First-principles data

crystal; space group; case; method; remark; E_form [eV per atom]
CdZn3Se2Te2; Pmm2; -; PBEsol; -; -0.49
F6InTl; R-3, #148; -; SevenNet-0 (machine-learned potential); -; -2.12
ordered In0.25Al0.75Sb0.25As0.75; P3m1, #156; -; HSE06; doubtful: it includes the strain energy of another functional's geometry; -0.44
GdOH; R-3m; -; PBEsol; -; -2.31
AuCo2PdPt4; P4mm, #99; -; PBEsol; -; -0.03
As3CdIn2PSn; P1, #1; -; PBEsol; -; -0.13
TlSe-type In0.5Ga0.5Se; I4/mcm, #140; started as P4/ncc; PBEsol; -; -0.50
MgPb3SnTe5; R-3m; R3m order with 14% unlike pairs; MACE-MPA-0 (machine-learned potential); -; -0.48
Pd5Pt6Si; Cmmm, #65; -; PET-OMat-S (machine-learned potential); -; -0.16
Cu6InSn; P-6m2, #187; -; GAM; -; -0.08
C4MoSi2Ti; P3m1, #156; -; r2SCAN+SOC; -; 0.01
In2Pd3Sc; P4/mmm, #123; -; PBEsol; -; -0.68
AsO6SrV; P312, #149; -; r2SCAN+rVV10; doubtful: it includes the strain energy of another functional's geometry; -2.41
AlAsGa2N2; Imm2, #44; -; rMS-RPBEl; doubtful: it includes the strain energy of another functional's geometry; -0.24
Ag2MoBr6; R-3; -; SCAN+rVV10; doubtful: it includes the strain energy of another functional's geometry; -0.70
Pb3STe3Zn; R3m, #160; -; PBEsol; -; -0.24
AuBi4Pd5; Immm, #71; -; PBEsol; -; -0.18
MoN4Zr4; I4/m, #87; -; SCAN; -; -1.63
AgBiTe2; R3m; -; HSE06; doubtful: it relaxed to a cell whose proportions differ from the given one's by over 8%; -0.10
GeIrTi; P-62m, #189; -; r²SCAN; -; -0.77
AuO2Sb; P6_3/mmc, #194; -; optB88-vdW; -; -0.71
Ni4O9P2; Pnma, #62; -; r2SCAN+rVV10; doubtful: it includes the strain energy of another functional's geometry; -1.78
Sr3Ca3Pb10; C2; -; r2SCAN+SOC; doubtful: it includes the strain energy of another functional's geometry; -0.57
Al2Ir2MnNiZr2; P-4m2, #115; -; LDA; doubtful: it includes the strain energy of another functional's geometry; -0.70
InTaO4; Cmc21; -; SevenNet-l3i5 (machine-learned potential); -; -2.23
As2NbSn2Ti; P4mm, #99; -; TM; doubtful: the cell isn't fully relaxed; -0.32
AsC2InV4; P-6m2, #187; -; HSE06; -; -0.58
AgCl6RhTl2; Fm-3m, #225; -; LDA; doubtful: it includes the strain energy of another functional's geometry; -0.94
ordered Ba0.5Sr0.5HfO3; Fm-3m, #225; -; r2SCAN+rVV10; -; -3.70
MgSnSe2; P4/nmm; -; MS2; doubtful: it includes the strain energy of another functional's geometry; -0.82
Ag2SnSSe2; Cmc21; -; PBEsol; -; -0.20
CuPbPd2; Pmmn, #59; -; PBEsol; -; -0.16